DFT results

AgSn2 in I4/mmm, Pb substituting for Sn, 1 in 18 by PET-OMat-S (machine-learned potential) => substitution energy 0.03 eV
Cr3PdN in R-3m, nickel substitutional on palladium, on 1 of 7 sublattice sites by r2SCAN (remark: doubtful: it includes the strain energy of another functional's geometry) => substitution energy -1.32 eV
Cd2Zn2S3Te in R3m, chlorine substitutional on tellurium, on 1 of 4 sublattice sites by LDA (remark: doubtful: it includes the strain energy of another functional's geometry) => substitution energy -1.17 eV
α-tellurium(IV) oxide, copper substitutional on tellurium, on 1 of 16 sublattice sites by PBEsol => substitution energy 3.52 eV
Sc2PBi in P63/mmc, antimony substitutional on bismuth, on 1 of 8 sublattice sites by HSE06 => substitution energy -0.58 eV
K2NiF4-type calcium orthosilicate in I4/mmm, vanadium substitutional on silicon, on 1 of 9 sublattice sites by PBEsol => substitution energy 1.41 eV
Ru2NiCuAl4 in Cm, Fe substituting for Ni, 1 in 4 by PBEsol => substitution energy 0.61 eV
K2NiF4-type dibarium stannate, lithium substitutional on tin, on 1 of 5 sublattice sites by HSE06 => substitution energy 6.47 eV
Ti4GaGeN2 in P-6m2, lead substitutional on gallium, on 1 of 4 sublattice sites by PBEsol (remark: doubtful) => substitution energy 1.21 eV
SrHOBr in C2/m, N substituting for O, 1 in 8 by HSE06 => substitution energy 5.24 eV
Ba6IrPt2 in R-3, calcium substitutional on barium, on 1 of 24 sublattice sites by HSE06 => substitution energy 0.10 eV
ZrSe3 in P21/m, Ge substituting for Se (site 2 of 3), 1 in 24 by PET-OMat-S (machine-learned potential) (remark: doubtful: it includes the strain energy of another functional's geometry) => substitution energy 1.12 eV
caesium nitrite in P3121, rubidium substitutional on cesium, on 1 of 9 sublattice sites by LDA (remark: doubtful: it includes the strain energy of another functional's geometry) => substitution energy 0.06 eV
SrIr5Zn7 in C2, gold substitutional on zinc (next to 5 Ir, 1 Sr and 4 Zn), on 1 of 14 sublattice sites by PET-MAD-S 1.6 (machine-learned potential) => substitution energy 0.45 eV
Ag2In2STe3 in C2, phosphorus substitutional on sulfur, on 1 of 4 sublattice sites by r2SCAN+rVV10 => substitution energy 1.60 eV
kesterite copper zinc tin selenide in I-4, chlorine substitutional on selenium, on 1 of 20 sublattice sites by PBEsol (remark: doubtful) => substitution energy 0.05 eV
D019 Ti3Sn, platinum substitutional on tin, on 1 of 6 sublattice sites by SevenNet-l3i5 (machine-learned potential) => substitution energy -0.69 eV
platinum dinitride in Pa-3, zirconium substitutional on platinum, on 1 of 8 sublattice sites by PBEsol => substitution energy -1.88 eV
RuAl2 in I4/mmm, mercury substitutional on aluminum, on 1 of 18 sublattice sites by MACE-MPA-0+D3(BJ) (machine-learned potential) => substitution energy 2.34 eV
SrMnCr2O8 in P-3, tungsten substitutional on chromium, on 1 of 6 sublattice sites by PBEsol (remark: not the ground state) => substitution energy -1.13 eV
BaCaAg2As2 in P-3m1, gold substitutional on silver, on 1 of 8 sublattice sites by MACE-MPA-0 (machine-learned potential) => substitution energy -0.33 eV
WMoS2Te2 in Pm, antimony substitutional on tellurium (site 2 of 4), on 1 of 8 sublattice sites by HSE06 (remark: doubtful: it includes the strain energy of another functional's geometry) => substitution energy 1.32 eV
barium silicide in P4332, gold substitutional on silicon, on 1 of 16 sublattice sites by PBEsol (remark: doubtful) => substitution energy -0.86 eV
Ga6AlAs4Sb3 in Cm, selenium substitutional on antimony (site 3 of 3), on 1 of 9 sublattice sites by LDA (remark: doubtful: it includes the strain energy of another functional's geometry) => substitution energy -0.27 eV